Computed values

- Bi3SbSe3Te3, iodine incorporated on the selenium sublattice (I_Se) (next to 3 Bi) in a sheet, 1-in-6 replacement: LDA (remark: doubtful) total spin magnetic moment of the cell 0.000 Bohr magnetons, largest local magnetic moment (spin contribution) 0.000 Bohr magnetons
- GeSi2N4 (Pm), neutral vacant nitrogen site (Vac_N) (site 1 of 8), 28-atom supercell: GGA-PBEsol (remark: doubtful: the moment doesn't fit the electron count, so bands are partly filled on this k-mesh) total spin magnetic moment of the cell 0.595 Bohr magnetons, largest local magnetic moment (spin contribution) 0.211 Bohr magnetons
- antifluorite lithium selenide (Fm-3m), chlorine incorporated on the selenium sublattice (Cl_Se), 1-in-16 replacement: MS2 (remark: doubtful) total spin magnetic moment of the cell 0.099 Bohr magnetons, largest local magnetic moment (spin contribution) 0.001 Bohr magnetons
- ordered Ge0.5Si2.5N4 (Pm), bismuth incorporated on the silicon sublattice (Bi_Si) (site 5 of 5), 1-in-15 replacement: r2SCAN+rVV10 total spin magnetic moment of the cell 1 Bohr magnetons, largest local magnetic moment (spin contribution) 0.197 Bohr magnetons
- wurtzite ZnTe (P63mc), Bi substituting for Te, 1 in 18: PBE+D3 (remark: doubtful) total spin magnetic moment of the cell 0.303 Bohr magnetons, largest local magnetic moment (spin contribution) 0.112 Bohr magnetons
- zinc chromite (Fd-3m), neutral vacant oxygen site (Vac_O), 28-atom supercell: GGA-PBE (remark: not the ground state) total spin magnetic moment of the cell 24 Bohr magnetons, largest local magnetic moment (spin contribution) 3.125 Bohr magnetons
- Ce2S2Te (P-3m1), neutral vacant tellurium site (Vac_Te), 30-atom supercell: GGA-PBE total spin magnetic moment of the cell 14 Bohr magnetons, largest local magnetic moment (spin contribution) 1.062 Bohr magnetons
- Hf2S3Se, neutral S vacancy (site 1 of 3) in a sheet, 36-atom cell: GGA-PBEsol (remark: doubtful: the moment doesn't fit the electron count, so bands are partly filled on this k-mesh) total spin magnetic moment of the cell 0.921 Bohr magnetons, largest local magnetic moment (spin contribution) 0.039 Bohr magnetons